Computed values

At the PBEsol on r2SCAN geometries level, dissolved Pt in ZrB2 (P6/mmm) (rich limits set by the pure elements or spontaneous vacancies, ignoring other compounds) (remark: the same calculation in r2SCAN missed its lab check; may not be converged with the cell's size; this route is in doubt) shows a Q (V_Zr mechanism, equilibrium, Zr-rich, from the most stable site) of 13.34 eV and an equilibrium activation energy Q for diffusion via Zr vacancies in the B-rich limit, measured from its lowest-energy site of 6.66 eV.
According to PBEsol on r2SCAN geometries, Ir dissolved in zirconium nitride (Fm-3m) (element-rich limits at μi = μi(pure element) or where a vacancy formation energy reaches zero, other compounds neglected) (remark: the same calculation in r2SCAN missed its lab check) has a Q (V_Zr mechanism, equilibrium, Zr-rich, from the most stable site) of 7.84 eV, an equilibrium activation energy Q for diffusion via N vacancies in the Zr-rich limit, measured from its lowest-energy site of 3.46 eV, an equilibrium activation energy Q for diffusion via Zr vacancies in the N-rich limit, measured from its lowest-energy site of 2.53 eV and a Q (V_N mechanism, equilibrium, N-rich, from the most stable site) of 10.04 eV.